Relaxed structures from a DFT study of Li on Al's site in Al4Sb3As (P-43m)

They can include metastable forms and reference structures, such as a clean host or a free molecule. Learned potentials proposed many of the starting structures, and made any amorphous part.

A periodic cell (Al23As6LiSb18, charge -2), relaxed in r2SCAN+rVV10 with forces of up to 0.15 eV/Å left:
48
Lattice="-6.0351 -6.0351 6.0351 -6.0351 6.0351 6.0351 -6.0351 0 -12.0703" pbc="T T T"
Sb -9.016 0.014 -9.066
Al -7.436 1.547 -7.534
Al -10.534 -1.45 -7.447
As -6.027 0.034 -6.076
As -12.057 -0.011 -6.026
Sb -9.049 3.034 -6.031
Sb -9.102 -3.031 -5.919
Li -10.703 -4.684 -4.673
Al -7.482 -1.424 -4.655
Al -10.617 1.462 -4.586
Al -4.587 1.456 -4.628
Al -13.466 -1.456 -4.501
Sb -11.936 -3.034 -3.065
Sb -3.032 0.003 -3.053
Sb -6.069 -3.001 -3.015
Sb -15.08 0.011 -2.976
Sb -9.049 -0.009 -3.016
Sb -12.069 3.031 -3.019
Al -4.58 -1.464 -1.461
Al -7.482 1.449 -1.454
Al -10.571 4.627 -1.483
Al -10.68 -1.423 -1.437
Al -13.553 1.544 -1.391
Sb -9.042 -2.992 -0.016
As -12.1 0.03 0.028
As -6.028 -0.011 -0.014
Sb -9.072 3 0.002
Al -4.558 1.426 1.417
Al -7.485 4.558 1.444
Al -7.467 -1.458 1.459
Al -13.56 -1.404 1.513
Al -10.646 1.452 1.47
Sb -12.059 -3.02 3.01
Sb -9.052 -0.004 3.027
Sb -15.127 0.096 2.993
Sb -6.02 2.972 2.988
Sb -6.018 -3.006 3.055
Al -7.472 -4.642 4.585
Al -10.606 -1.47 4.61
Al -13.529 1.405 4.587
Al -7.466 1.436 4.605
Al -4.631 4.576 4.586
Sb -9.08 2.978 6.045
As -6.088 5.969 5.974
Sb -9.001 -3.013 6.05
As -12.065 -0.015 6.055
Al -7.479 4.577 7.43
Al -10.634 1.424 7.519

A periodic cell (Al23As6LiSb18), relaxed in r2SCAN+rVV10 with forces of up to 0.11 eV/Å left:
48
Lattice="-6.0351 -6.0351 6.0351 -6.0351 6.0351 6.0351 -6.0351 0 -12.0703" pbc="T T T"
Sb -9.042 -0.054 -9.027
Al -10.573 -1.545 -7.376
Al -7.53 1.448 -7.426
Sb -8.861 -3.116 -5.968
As -12.049 -0.052 -6.001
As -6.038 0.045 -6.026
Sb -9.107 3.054 -6.022
Li -10.956 -4.374 -4.949
Al -7.408 -1.435 -4.578
Al -10.612 1.422 -4.58
Al -4.62 1.518 -4.597
Al -13.435 -1.55 -4.535
Sb -3.08 0.003 -3.073
Sb -12.059 3.047 -3.064
Sb -15.071 -0.064 -3.007
Sb -9.039 -0.032 -3.02
Sb -11.997 -3.107 -2.868
Al -13.438 1.409 -1.498
Al -7.482 1.459 -1.469
Al -10.665 4.726 -1.541
Al -10.584 -1.458 -1.393
Al -4.565 -1.446 -1.432
Sb -9.075 3.09 -0.098
Sb -8.993 -2.999 0.05
As -12.025 0.017 0
As -6.028 0.005 -0.012
Al -13.593 -1.322 1.414
Al -4.565 1.411 1.445
Al -10.597 1.497 1.425
Al -7.505 4.583 1.425
Al -7.422 -1.44 1.495
Sb -15.176 0.271 2.917
Sb -12.131 -2.932 3.001
Sb -9.048 0.011 3.007
Sb -12.032 3.019 3.041
Sb -6.058 2.967 2.965
Sb -6.021 -3.055 3.079
Al -7.508 -4.691 4.563
Al -10.605 -1.452 4.602
Al -7.463 1.415 4.606
Al -13.501 1.47 4.602
Al -4.673 4.559 4.556
Sb -9.013 -3.048 6.026
As -12.076 -0.014 6.038
Sb -9.077 2.958 6.046
As -6.104 5.948 5.966
Al -7.505 4.57 7.418
Al -10.625 1.409 7.508

A periodic cell (Al23As6LiSb18, charge -1, atomic moments summing to 0.5 μB), relaxed in r2SCAN+rVV10 with forces of up to 0.11 eV/Å left:
48
Lattice="-6.0351 -6.0351 6.0351 -6.0351 6.0351 6.0351 -6.0351 0 -12.0703" pbc="T T T"
Sb -9.029 -0.008 -9.043
Al -7.485 1.525 -7.488
Al -10.55 -1.487 -7.41
As -12.049 -0.023 -6.011
As -6.057 0.054 -6.038
Sb -9.085 3.054 -6.026
Sb -9.019 -3.079 -5.923
Li -10.783 -4.65 -4.739
Al -7.471 -1.429 -4.613
Al -10.616 1.456 -4.577
Al -4.607 1.489 -4.606
Al -13.441 -1.5 -4.515
Sb -3.057 0.013 -3.055
Sb -11.952 -3.071 -2.98
Sb -6.039 -2.995 -3.005
Sb -15.063 -0.022 -2.988
Sb -9.052 -0.008 -3.009
Sb -12.075 3.048 -3.042
Al -7.488 1.463 -1.455
Al -10.656 4.669 -1.481
Al -10.647 -1.434 -1.419
Al -4.577 -1.449 -1.444
Al -13.511 1.503 -1.433
Sb -9.03 -2.982 0.023
As -12.066 0.041 0.01
As -6.032 0.005 -0.012
Sb -9.079 3.053 -0.033
Al -13.556 -1.37 1.447
Al -4.562 1.423 1.43
Al -7.497 4.582 1.444
Al -7.445 -1.441 1.478
Al -10.626 1.476 1.46
Sb -12.09 -2.97 3.017
Sb -9.046 0.013 3.023
Sb -15.089 0.12 3.03
Sb -6.038 2.975 2.975
Sb -6.014 -3.019 3.065
Al -7.49 -4.645 4.571
Al -10.601 -1.448 4.614
Al -7.46 1.435 4.611
Al -13.491 1.461 4.631
Al -4.652 4.577 4.565
Sb -9.007 -3.022 6.043
Sb -9.081 2.976 6.045
As -6.107 5.962 5.952
As -12.06 -0.007 6.065
Al -7.498 4.586 7.419
Al -10.617 1.423 7.526

A periodic cell (Al47As12LiSb36, charge -2), relaxed in r2SCAN+rVV10:
96
Lattice="6.0351 12.0703 6.0351 6.0351 6.0351 -12.0703 -6.0351 12.0703 -6.0351" pbc="T T T"
Sb 0.005 15.117 -15.09
Sb 2.971 18.202 -15.132
Al 1.51 16.711 -13.556
Sb 3.054 9.047 -12.061
As 0.006 12.072 -12.072
Sb -3.014 15.09 -12.066
Sb 3.015 15.085 -12.081
As 0.006 18.117 -12.094
Sb 3.025 21.134 -12.082
Al 4.636 10.589 -10.551
Al 1.455 13.527 -10.625
Al -1.432 16.68 -10.634
Al 4.589 16.654 -10.636
Al 1.451 19.564 -10.644
Al 4.583 22.696 -10.626
Sb 3.048 6.04 -9.055
Sb 6.125 9.02 -9.073
Sb 0.004 9.054 -9.051
Sb 3.007 12.068 -9.056
Sb -0.001 15.085 -9.069
Sb 6.028 15.078 -9.051
Sb 3.026 18.111 -9.063
Sb 6.046 21.13 -9.051
Sb -3.02 12.075 -9.024
Sb 3.019 24.149 -9.047
Al 4.625 7.556 -7.516
Al 1.434 10.645 -7.468
Al 7.434 10.616 -7.494
Al 4.574 13.513 -7.479
Al 1.445 16.659 -7.504
Al 7.482 16.651 -7.49
Al 4.594 19.558 -7.489
Al 1.448 22.697 -7.483
Al 7.506 22.685 -7.465
Al 4.603 25.609 -7.49
Al -1.481 13.591 -7.446
As 0.017 18.108 -6.051
As -0.001 6.037 -6.031
Sb -3.019 9.082 -6.031
Sb 3.001 9.052 -6.037
As -0.027 12.082 -6.028
As 6.02 12.073 -6.018
Sb 3.011 15.094 -6.032
Sb 9.026 15.058 -6.032
As 6.042 18.108 -6.034
Sb 3.033 21.132 -6.033
Sb -3.04 15.056 -5.947
Li -4.677 13.452 -4.677
Al 1.446 7.493 -4.582
Al 4.567 10.626 -4.59
Al 1.425 13.529 -4.585
Al 7.461 13.514 -4.583
Al -1.46 16.651 -4.637
Al 4.588 16.662 -4.588
Al 10.618 16.657 -4.648
Al 1.454 19.548 -4.613
Al 7.504 19.56 -4.585
Al 4.586 22.717 -4.571
Al -1.488 10.676 -4.524
Sb 0.009 3.012 -2.984
Sb -3.014 6.039 -3.015
Sb 3.013 6.034 -3.028
Sb -0.011 9.049 -3.02
Sb 6.037 9.059 -3.024
Sb 3.006 12.077 -3.01
Sb -0.014 15.098 -3.011
Sb 6.038 15.097 -3.003
Sb -3.016 18.088 -3.015
Sb 3.022 18.113 -3.016
Sb 0.004 21.092 -3.046
Al 4.59 7.478 -1.462
Al -1.476 13.479 -1.475
Al 1.443 16.661 -1.454
Al 7.501 16.682 -1.451
Al -1.46 19.55 -1.461
Al 1.388 22.691 -1.455
Al 1.518 4.555 -1.401
Al -1.431 7.474 -1.431
Al 1.434 10.619 -1.446
Al 4.581 13.524 -1.443
Al 4.581 19.574 -1.434
As 0.009 6.009 0.01
Sb 3.018 9.043 -0.007
As -0.003 12.077 -0.003
As 6.036 12.072 0.005
Sb 3.018 15.096 0.009
As 0.004 18.115 0.004
Al 1.449 7.47 1.449
Al 4.582 10.615 1.445
Al 1.438 13.513 1.437
Al 7.486 13.525 1.466
Al 4.606 16.651 1.468
Al 1.452 19.578 1.45
Sb 2.998 12.069 2.997
Al 4.592 13.456 4.59
As 5.983 12.007 5.981

A periodic cell (Al47As12LiSb36), relaxed in r2SCAN+rVV10:
96
Lattice="6.0351 12.0703 6.0351 6.0351 6.0351 -12.0703 -6.0351 12.0703 -6.0351" pbc="T T T"
Li 1.27 19.496 -16.808
Sb -0.005 15.111 -15.107
Sb 3.022 24.134 -15.072
Al 1.499 16.7 -13.595
Al 4.545 19.498 -13.555
Al 4.575 13.515 -13.517
Al 4.581 25.586 -13.517
As 6.024 12.086 -12.071
Sb 2.985 15.103 -12.085
As 0.026 18.099 -12.094
As 6.012 18.098 -12.086
Sb 3.03 21.121 -12.078
As 6.031 24.137 -12.067
Al 7.446 19.542 -10.652
Al 4.585 10.623 -10.615
Al 1.417 13.518 -10.623
Al 7.485 13.505 -10.614
Al 4.576 16.649 -10.635
Al -1.442 16.657 -10.638
Al 1.453 19.551 -10.637
Al 4.583 22.688 -10.621
Al 7.473 25.589 -10.626
Sb 3.044 6.03 -9.071
Sb 6.091 9.13 -9.064
Sb 6.015 15.076 -9.056
Sb 3.012 18.098 -9.054
Sb 9.002 18.096 -9.097
Sb 0.009 21.12 -9.053
Sb 3.016 24.143 -9.051
Sb 9.044 24.136 -9.053
Sb -3.039 12.062 -9.022
Sb 2.986 12.08 -9.048
Sb -0.044 15.082 -9.02
Sb 6.034 21.119 -9.05
Al 4.655 7.479 -7.543
Al 1.429 10.62 -7.471
Al 4.571 13.511 -7.48
Al 1.444 16.643 -7.483
Al 7.469 16.647 -7.494
Al 4.585 19.546 -7.481
Al 10.59 19.476 -7.508
Al 1.446 22.696 -7.475
Al 7.486 22.681 -7.473
Al 4.598 25.596 -7.496
Al 7.469 10.646 -7.445
Al -1.506 13.495 -7.404
Sb 3.041 9.041 -6.066
As 11.977 18.024 -6.125
As 0.025 18.119 -6.052
Sb -3.036 9.07 -6.032
As -0.02 12.054 -6
As 6.006 12.083 -6.005
Sb 3.009 15.085 -6.017
Sb 9.008 15.054 -6.039
Sb -3.015 15.16 -5.975
As 6.035 18.103 -6.032
Sb 3.029 21.133 -6.033
Sb 9.066 21.11 -6.041
As 6.026 24.14 -6.036
Sb 3.021 27.153 -6.039
Al 10.603 16.634 -4.661
Al 1.444 7.475 -4.6
Al 4.578 10.608 -4.583
Al 1.429 13.515 -4.574
Al 7.457 13.511 -4.572
Al -1.412 16.684 -4.582
Al 4.589 16.661 -4.582
Al 1.459 19.547 -4.603
Al 7.491 19.551 -4.587
Al 4.583 22.704 -4.566
Al -1.518 10.649 -4.521
Sb -3.104 12.22 -3.116
Sb 3.02 6.036 -3.031
Sb -0.013 9.054 -3.031
Sb 3.01 12.064 -3.012
Sb -0.007 15.088 -2.994
Sb 6.031 15.099 -2.999
Sb 3.016 18.109 -3.011
Sb -0.005 21.089 -3.049
Sb 6.03 21.115 -3.01
Al 4.585 7.476 -1.451
Al 1.376 22.666 -1.456
Al 1.439 4.579 -1.431
Al 1.432 10.613 -1.448
Al 4.584 13.514 -1.441
Al 1.447 16.656 -1.443
Al 7.499 16.673 -1.449
Al 4.574 19.559 -1.431
Sb 3.012 9.044 -0.005
As 6.035 12.07 0.009
Sb 3.014 15.086 0.01
As 6.031 18.102 0.001
Al 4.578 10.614 1.446
Al 7.483 13.518 1.462
Al 4.593 16.647 1.461
Sb 6.023 15.071 3.038

A periodic cell (Al47As12LiSb36, charge -1, atomic moments summing to 0.5 μB), relaxed in r2SCAN+rVV10 with forces of up to 0.11 eV/Å left:
96
Lattice="6.0351 12.0703 6.0351 6.0351 6.0351 -12.0703 -6.0351 12.0703 -6.0351" pbc="T T T"
Li 1.316 19.469 -16.787
Sb 0.012 15.11 -15.09
Al 1.525 16.696 -13.572
Sb 3.057 9.039 -12.066
As 0.012 12.065 -12.068
As 6.042 12.056 -12.059
Sb -3.007 15.082 -12.064
Sb 3.013 15.085 -12.071
As 0.037 18.093 -12.084
Sb 3.042 21.119 -12.066
Al 4.624 10.598 -10.578
Al 1.452 13.508 -10.612
Al 4.601 16.643 -10.63
Al -1.421 16.653 -10.629
Al 1.464 19.552 -10.629
Al 4.599 22.691 -10.616
Sb 3.055 6.027 -9.064
Sb 6.137 9.073 -9.07
Sb 3.033 18.093 -9.055
Sb 0.011 9.046 -9.047
Sb -3.025 12.06 -9.024
Sb 3.012 12.06 -9.039
Sb -0.017 15.065 -9.027
Sb 6.036 15.066 -9.047
Sb 0.013 21.116 -9.049
Sb 6.054 21.12 -9.045
Sb 3.032 24.142 -9.043
Al 4.665 7.49 -7.53
Al 1.447 10.616 -7.46
Al 7.475 10.626 -7.461
Al 4.591 13.502 -7.473
Al 1.457 16.643 -7.49
Al 7.485 16.643 -7.486
Al 4.601 19.548 -7.484
Al 1.458 22.691 -7.477
Al 7.511 22.68 -7.466
Al 4.612 25.602 -7.487
Al -1.486 13.511 -7.412
Sb 3.047 9.027 -6.052
As 0.009 6.03 -6.029
Sb -3.013 9.074 -6.028
As -0.006 12.05 -6.001
As 6.03 12.066 -6.004
Sb 9.03 15.049 -6.034
Sb 3.024 15.081 -6.025
As 0.032 18.099 -6.043
As 6.048 18.099 -6.029
Sb 3.041 21.123 -6.031
Sb -3.021 15.106 -5.947
Al 10.623 16.637 -4.651
Al 1.463 7.469 -4.581
Al 4.583 10.609 -4.581
Al 1.444 13.517 -4.577
Al 7.474 13.508 -4.574
Al -1.421 16.661 -4.592
Al 4.598 16.657 -4.581
Al 1.466 19.542 -4.603
Al 7.507 19.553 -4.586
Al 4.595 22.706 -4.57
Al -1.489 10.651 -4.51
Sb -3.061 12.186 -3.078
Sb 0.005 3.002 -2.987
Sb -3.008 6.032 -3.012
Sb 3.035 6.017 -3.019
Sb 0.007 9.039 -3.018
Sb 3.016 12.059 -3.006
Sb 0.009 15.084 -2.994
Sb 6.045 15.09 -3
Sb -3.002 18.094 -3.004
Sb 3.031 18.108 -3.009
Sb 0.006 21.081 -3.047
Al -1.466 13.465 -1.469
Al 1.39 22.668 -1.455
Al 1.481 4.559 -1.408
Al -1.434 7.471 -1.433
Al 4.6 7.467 -1.447
Al 1.444 10.608 -1.438
Al 4.59 13.514 -1.441
Al 1.459 16.658 -1.441
Al 7.507 16.672 -1.448
Al -1.443 19.545 -1.447
Al 4.589 19.567 -1.429
Sb 3.027 9.032 -0.001
As 0.002 12.065 -0.001
As 6.044 12.065 0.006
Sb 3.028 15.085 0.014
As 0.017 18.108 0.013
Al 4.589 10.609 1.446
Al 1.439 13.506 1.435
Al 1.46 7.462 1.456
Al 7.49 13.518 1.464
Al 4.609 16.647 1.467
Al 1.46 19.571 1.454
Sb 2.993 12.056 2.99
Al 4.584 13.441 4.58
As 5.976 11.989 5.966

A periodic cell (Al23As6LiSb18, charge -1, net moment 1 μB), relaxed in HSE06 with forces of up to 0.11 eV/Å left:
48
Lattice="-6.0351 -6.0351 6.0351 -6.0351 6.0351 6.0351 -6.0351 0 -12.0703" pbc="T T T"
Sb -9.036 -0.012 -9.037
Al -7.489 1.522 -7.496
Al -10.557 -1.495 -7.415
As -12.051 -0.02 -6.01
As -6.063 0.054 -6.032
Sb -9.087 3.045 -6.033
Sb -9.014 -3.077 -5.931
Li -10.776 -4.649 -4.727
Al -7.479 -1.437 -4.606
Al -10.614 1.459 -4.572
Al -4.603 1.489 -4.599
Al -13.455 -1.497 -4.514
Sb -11.968 -3.066 -2.985
Sb -6.03 -2.991 -3.008
Sb -15.067 -0.016 -2.992
Sb -9.049 -0.001 -3.008
Sb -3.055 0.014 -3.049
Sb -12.082 3.043 -3.043
Al -7.49 1.464 -1.458
Al -10.673 4.66 -1.482
Al -4.572 -1.451 -1.445
Al -10.64 -1.441 -1.433
Al -13.518 1.501 -1.436
Sb -9.033 -2.98 0.027
As -12.053 0.043 0.003
As -6.029 0.007 -0.008
Sb -9.072 3.063 -0.04
Al -13.547 -1.387 1.423
Al -4.561 1.428 1.444
Al -7.45 -1.444 1.482
Al -10.616 1.484 1.458
Al -7.498 4.58 1.453
Sb -12.093 -2.968 3.017
Sb -9.046 0.014 3.022
Sb -15.059 0.09 3.045
Sb -6.037 2.981 2.986
Sb -6.015 -3.023 3.057
Al -7.493 -4.638 4.572
Al -10.598 -1.452 4.608
Al -7.466 1.438 4.607
Al -13.485 1.48 4.633
Al -4.646 4.582 4.566
Sb -9.017 -3.023 6.046
Sb -9.076 2.982 6.045
As -6.11 5.964 5.956
As -12.061 -0.008 6.062
Al -7.502 4.587 7.427
Al -10.611 1.429 7.522

A periodic cell (Al23As6LiSb18, charge -2), relaxed in HSE06:
48
Lattice="-6.0351 -6.0351 6.0351 -6.0351 6.0351 6.0351 -6.0351 0 -12.0703" pbc="T T T"
Sb -9.02 0.01 -9.067
Al -10.537 -1.455 -7.452
Al -7.445 1.538 -7.53
As -6.027 0.028 -6.065
As -12.057 -0.006 -6.028
Sb -9.05 3.033 -6.031
Sb -9.088 -3.028 -5.942
Li -10.692 -4.669 -4.66
Al -7.491 -1.432 -4.644
Al -10.613 1.466 -4.582
Al -4.585 1.459 -4.619
Al -13.476 -1.459 -4.507
Sb -11.965 -3.028 -3.052
Sb -6.062 -3.005 -3.016
Sb -15.083 0.008 -2.983
Sb -9.048 0 -3.013
Sb -3.034 0.003 -3.047
Sb -12.068 3.031 -3.021
Al -4.58 -1.468 -1.465
Al -7.485 1.452 -1.455
Al -10.572 4.623 -1.486
Al -10.671 -1.432 -1.447
Al -13.551 1.535 -1.403
Sb -9.04 -2.994 -0.011
As -12.091 0.025 0.024
As -6.026 -0.008 -0.01
Sb -9.069 3.004 0.002
Al -4.557 1.432 1.428
Al -7.49 4.56 1.449
Al -7.47 -1.461 1.463
Al -13.557 -1.41 1.511
Al -10.638 1.454 1.47
Sb -12.058 -3.019 3.015
Sb -6.018 -3.01 3.049
Sb -9.05 -0.002 3.026
Sb -15.117 0.077 2.998
Sb -6.022 2.981 2.992
Al -7.474 -4.64 4.583
Al -10.604 -1.468 4.604
Al -13.535 1.407 4.579
Al -7.471 1.44 4.599
Al -4.628 4.578 4.587
Sb -9.011 -3.016 6.045
Sb -9.078 2.985 6.042
As -6.083 5.976 5.978
As -12.065 -0.012 6.053
Al -7.478 4.579 7.432
Al -10.628 1.428 7.517

A periodic cell (Al23As6LiSb18, charge -1, net moment 1 μB), relaxed in HSE06:
48
Lattice="-6.0351 -6.0351 6.0351 -6.0351 6.0351 6.0351 -6.0351 0 -12.0703" pbc="T T T"
Al -10.532 -1.471 -7.475
Al -7.48 1.438 -7.478
As -12.033 -0.005 -6.054
As -6.028 0.008 -6.027
Sb -9.055 3.041 -6.034
Sb -9.09 -3.029 -5.949
Li -10.7 -4.702 -4.726
Al -13.461 -1.464 -4.597
Al -7.496 -1.459 -4.621
Al -10.609 1.457 -4.578
Al -4.603 1.481 -4.599
Sb -3.051 0.004 -3.056
Sb -6.056 -3.011 -3.003
Sb -15.051 -0.019 -2.988
Sb -9.04 -0.001 -3.013
Sb -12.073 3.023 -3.033
Sb -12.038 -2.972 -2.927
Al -4.577 -1.465 -1.46
Al -7.484 1.456 -1.45
Al -10.609 4.598 -1.464
Al -10.613 -1.393 -1.386
Al -13.548 1.531 -1.413
Sb -9.03 -2.997 0.02
As -12.098 0.046 0.038
As -6.021 -0.005 -0.011
Sb -9.068 3.008 0.002
Al -4.557 1.444 1.422
Al -7.497 4.569 1.447
Al -7.451 -1.457 1.471
Al -13.592 -1.372 1.5
Al -10.626 1.464 1.484
Sb -12.093 -2.986 3.016
Sb -6.005 -3.029 3.038
Sb -9.04 -0.003 3.023
Sb -2.993 -0.001 2.981
Sb -6.026 2.983 2.979
Sb -15.162 0.108 3.063
Al -7.479 -4.65 4.554
Al -10.604 -1.459 4.591
Al -13.52 1.427 4.607
Al -7.47 1.445 4.586
Al -4.631 4.57 4.568
Sb -9.012 -3.029 6.012
Sb -9.076 2.977 6.036
As -6.103 5.962 5.956
As -12.06 -0.02 6.054
Al -7.481 4.564 7.422
Al -10.608 1.412 7.506

A periodic cell (Al23As6LiSb18), relaxed in DD-RSH-CAM:
48
Lattice="-6.0351 -6.0351 6.0351 -6.0351 6.0351 6.0351 -6.0351 0 -12.0703" pbc="T T T"
Sb -9.041 -0.056 -9.022
Al -10.583 -1.55 -7.389
Al -7.532 1.451 -7.435
Sb -8.87 -3.118 -5.966
As -12.045 -0.05 -6.001
As -6.046 0.042 -6.021
Sb -9.103 3.052 -6.027
Li -10.961 -4.382 -4.943
Al -7.417 -1.443 -4.57
Al -10.609 1.43 -4.576
Al -4.615 1.513 -4.592
Al -13.445 -1.55 -4.541
Sb -3.078 0.003 -3.066
Sb -12.063 3.047 -3.062
Sb -15.065 -0.062 -3.004
Sb -9.039 -0.025 -3.02
Sb -11.997 -3.103 -2.875
Al -13.444 1.412 -1.495
Al -7.486 1.462 -1.469
Al -10.673 4.72 -1.539
Al -10.578 -1.46 -1.401
Al -4.563 -1.45 -1.435
Sb -9.073 3.095 -0.095
As -12.019 0.018 -0.004
As -6.027 0.004 -0.011
Sb -8.998 -2.996 0.051
Al -13.585 -1.332 1.407
Al -10.591 1.496 1.429
Al -7.509 4.582 1.433
Al -7.425 -1.444 1.495
Al -4.57 1.411 1.457
Sb -15.158 0.268 2.925
Sb -12.129 -2.935 3.004
Sb -9.044 0.009 3.008
Sb -12.025 3.023 3.036
Sb -6.059 2.972 2.975
Sb -6.016 -3.062 3.064
Al -7.514 -4.677 4.556
Al -10.603 -1.453 4.598
Al -7.467 1.416 4.604
Al -13.493 1.487 4.606
Al -4.667 4.561 4.555
Sb -9.023 -3.054 6.03
As -12.077 -0.015 6.037
Sb -9.072 2.966 6.043
As -6.115 5.949 5.954
Al -7.507 4.569 7.421
Al -10.611 1.407 7.502

A periodic cell (Al23As6LiSb18, charge -1, net moment 1 μB), relaxed in DD-RSH-CAM:
48
Lattice="-6.0351 -6.0351 6.0351 -6.0351 6.0351 6.0351 -6.0351 0 -12.0703" pbc="T T T"
Sb -9.035 -0.012 -9.037
Al -7.488 1.522 -7.495
Al -10.557 -1.494 -7.413
As -12.051 -0.02 -6.01
As -6.062 0.054 -6.033
Sb -9.086 3.045 -6.032
Sb -9.016 -3.079 -5.928
Li -10.778 -4.649 -4.729
Al -7.477 -1.435 -4.607
Al -10.615 1.458 -4.572
Al -4.604 1.489 -4.601
Al -13.452 -1.498 -4.514
Sb -11.963 -3.069 -2.986
Sb -6.031 -2.992 -3.007
Sb -15.066 -0.017 -2.992
Sb -9.049 -0.002 -3.008
Sb -3.055 0.015 -3.049
Sb -12.081 3.043 -3.042
Al -7.489 1.464 -1.457
Al -10.67 4.663 -1.484
Al -4.573 -1.451 -1.445
Al -10.64 -1.44 -1.43
Al -13.517 1.5 -1.435
Sb -9.033 -2.98 0.026
As -12.054 0.042 0.005
As -6.029 0.006 -0.008
Sb -9.073 3.062 -0.04
Al -13.549 -1.383 1.427
Al -4.561 1.427 1.442
Al -7.449 -1.444 1.481
Al -10.617 1.483 1.458
Al -7.498 4.58 1.452
Sb -12.093 -2.968 3.016
Sb -9.046 0.014 3.022
Sb -15.066 0.099 3.04
Sb -6.037 2.981 2.985
Sb -6.014 -3.022 3.058
Al -7.493 -4.638 4.573
Al -10.599 -1.451 4.608
Al -7.465 1.437 4.608
Al -13.486 1.476 4.632
Al -4.646 4.582 4.566
Sb -9.015 -3.022 6.046
Sb -9.077 2.982 6.045
As -6.109 5.964 5.956
As -12.061 -0.008 6.063
Al -7.501 4.587 7.428
Al -10.612 1.427 7.522

A periodic cell (Al23As6LiSb18, charge -2), relaxed in DD-RSH-CAM:
48
Lattice="-6.0351 -6.0351 6.0351 -6.0351 6.0351 6.0351 -6.0351 0 -12.0703" pbc="T T T"
Sb -9.02 0.01 -9.066
Al -10.537 -1.454 -7.45
Al -7.443 1.539 -7.531
As -6.028 0.029 -6.067
As -12.057 -0.007 -6.027
Sb -9.049 3.033 -6.031
Sb -9.092 -3.03 -5.936
Li -10.695 -4.673 -4.663
Al -7.49 -1.431 -4.645
Al -10.614 1.465 -4.582
Al -4.585 1.459 -4.621
Al -13.474 -1.459 -4.507
Sb -11.958 -3.031 -3.056
Sb -6.063 -3.004 -3.016
Sb -15.082 0.009 -2.983
Sb -9.048 -0.001 -3.013
Sb -3.033 0.004 -3.048
Sb -12.068 3.031 -3.02
Al -4.581 -1.467 -1.465
Al -7.484 1.451 -1.455
Al -10.573 4.624 -1.486
Al -10.673 -1.43 -1.445
Al -13.552 1.536 -1.4
Sb -9.04 -2.994 -0.013
As -12.092 0.026 0.025
As -6.026 -0.009 -0.01
Sb -9.071 3.004 0.001
Al -4.557 1.431 1.426
Al -7.489 4.56 1.449
Al -7.469 -1.46 1.462
Al -13.558 -1.408 1.511
Al -10.639 1.453 1.47
Sb -12.058 -3.019 3.014
Sb -6.018 -3.008 3.05
Sb -9.05 -0.002 3.026
Sb -15.12 0.082 2.996
Sb -6.021 2.98 2.992
Al -7.474 -4.639 4.584
Al -10.605 -1.468 4.605
Al -13.534 1.406 4.58
Al -7.47 1.44 4.6
Al -4.627 4.578 4.587
Sb -9.009 -3.015 6.046
Sb -9.078 2.984 6.043
As -6.083 5.975 5.977
As -12.065 -0.013 6.054
Al -7.478 4.579 7.433
Al -10.629 1.427 7.517

A periodic cell (Al23As6LiSb18, charge -1, net moment 1 μB), relaxed in DD-RSH-CAM with forces of up to 0.15 eV/Å left:
48
Lattice="-6.0351 -6.0351 6.0351 -6.0351 6.0351 6.0351 -6.0351 0 -12.0703" pbc="T T T"
Sb -9.027 -0.007 -9.072
Al -10.528 -1.49 -7.451
Al -7.487 1.475 -7.479
As -12.026 -0.025 -6.035
As -6.065 0.028 -6.015
Sb -9.073 3.048 -6.036
Sb -9.056 -3.074 -5.942
Li -10.747 -4.659 -4.753
Al -13.418 -1.516 -4.562
Al -7.498 -1.462 -4.613
Al -10.613 1.457 -4.581
Al -4.624 1.491 -4.6
Sb -3.067 0.012 -3.058
Sb -6.053 -3.012 -3.004
Sb -15.03 -0.045 -3
Sb -9.054 -0.011 -3.013
Sb -12.077 3.044 -3.049
Sb -11.957 -3.078 -2.936
Al -4.58 -1.462 -1.452
Al -7.492 1.458 -1.46
Al -10.668 4.63 -1.451
Al -10.625 -1.422 -1.399
Al -13.527 1.521 -1.439
Sb -9.033 -2.982 0.039
As -12.081 0.049 0.009
As -6.028 0.003 -0.017
Sb -9.077 3.029 -0.021
Al -13.588 -1.346 1.446
Al -4.56 1.435 1.422
Al -7.505 4.576 1.446
Al -7.439 -1.449 1.482
Al -10.627 1.463 1.472
Sb -12.113 -2.954 3.013
Sb -5.997 -3.036 3.047
Sb -9.041 0 3.026
Sb -6.038 2.978 2.975
Sb -15.143 0.12 3.085
Al -7.484 -4.65 4.553
Al -10.604 -1.453 4.605
Al -7.459 1.431 4.602
Al -13.5 1.46 4.644
Al -4.636 4.573 4.551
As -6.099 5.961 5.941
Sb -9.006 -3.03 6.023
Sb -9.074 2.972 6.035
As -12.06 -0.016 6.064
Al -7.49 4.581 7.408
Al -10.595 1.404 7.515

A periodic cell (Al23As6LiSb18), relaxed in HSE06:
48
Lattice="-6.0351 -6.0351 6.0351 -6.0351 6.0351 6.0351 -6.0351 0 -12.0703" pbc="T T T"
Sb -9.041 -0.056 -9.022
Al -10.583 -1.55 -7.39
Al -7.532 1.451 -7.436
Sb -8.87 -3.118 -5.966
As -12.045 -0.05 -6.001
As -6.046 0.042 -6.021
Sb -9.103 3.052 -6.027
Li -10.96 -4.381 -4.942
Al -7.418 -1.444 -4.569
Al -10.608 1.431 -4.576
Al -4.614 1.514 -4.591
Al -13.445 -1.551 -4.54
Sb -3.078 0.003 -3.066
Sb -12.063 3.047 -3.062
Sb -15.065 -0.062 -3.004
Sb -9.039 -0.024 -3.02
Sb -11.997 -3.104 -2.875
Al -13.445 1.413 -1.495
Al -7.486 1.462 -1.469
Al -10.672 4.719 -1.54
Al -10.578 -1.461 -1.402
Al -4.562 -1.451 -1.435
Sb -9.073 3.095 -0.095
As -12.019 0.018 -0.004
As -6.027 0.004 -0.011
Sb -8.998 -2.996 0.051
Al -13.586 -1.333 1.408
Al -10.59 1.497 1.43
Al -7.509 4.581 1.434
Al -7.426 -1.445 1.496
Al -4.569 1.411 1.458
Sb -15.158 0.268 2.925
Sb -12.129 -2.936 3.004
Sb -9.044 0.009 3.008
Sb -12.025 3.023 3.036
Sb -6.059 2.972 2.975
Sb -6.016 -3.063 3.064
Al -7.515 -4.677 4.555
Al -10.602 -1.454 4.597
Al -7.468 1.416 4.603
Al -13.493 1.488 4.605
Al -4.666 4.56 4.554
Sb -9.023 -3.054 6.03
As -12.077 -0.015 6.037
Sb -9.072 2.966 6.043
As -6.115 5.949 5.954
Al -7.507 4.568 7.422
Al -10.61 1.408 7.503
